First-principles data

## Ba3La3AlGa2Si3 (space group #5)
PET-OMat-S (machine-learned potential) results
lowest zone-center optical phonon frequency (negative if imaginary): 50.37 1/cm

## HfW2O8 (space group P-3m1), +0.8% biaxial strain in the (0001) plane
r²SCAN+D3(BJ) results
lowest zone-center optical phonon frequency (negative if imaginary): 38.55 1/cm

## Hg5S2Se3 (space group I-4m2)
Stillinger-Weber (force field) results
lowest zone-center optical phonon frequency (negative if imaginary): 37.09 1/cm

## HfPtS2 (space group #166)
GGA-PBEsol results
lowest zone-center optical phonon frequency (negative if imaginary): 58.37 1/cm

## CuAlF5 (space group Immm)
GGA-PBEsol results
lowest zone-center optical phonon frequency (negative if imaginary): -44.37 1/cm

## Y4Se3SCl4 (space group Fmm2), +1.5% shear strain between [100] and [001]
HSE06+D3(BJ) results
lowest zone-center optical phonon frequency (negative if imaginary): 59.87 1/cm

## MgHg3S4 (space group #12)
LC-ωPBE results
lowest zone-center optical phonon frequency (negative if imaginary): -126.7 1/cm

## HfGeO4 (space group P-421m)
GGA-PBEsol results
lowest zone-center optical phonon frequency (negative if imaginary): 85.26 1/cm
direction-averaged optical dielectric constant: 4.795
directionally averaged long-wavelength refractive index: 2.190
signed birefringence (nε − nω): 0.120

## CdZn4S3Te2 (space group #160)
MACE-MPA-0 (machine-learned potential) results
lowest zone-center optical phonon frequency (negative if imaginary): 26.42 1/cm

## RuNiGaAl (space group #47)
GGA-PBEsol results
lowest zone-center optical phonon frequency (negative if imaginary): 134.6 1/cm
λep: 0.152
electron MFP at 300 K: 26.14 nm

## NaLaIn2Br6 (space group R3)
PET-OMAD-S (machine-learned potential) results
lowest zone-center optical phonon frequency (negative if imaginary): 33.61 1/cm

## Rb4AuBr3 (space group Cmmm), on the lattice of Cs4AuBr3
PET-OMAD-S (machine-learned potential) results
lowest zone-center optical phonon frequency (negative if imaginary): 29.26 1/cm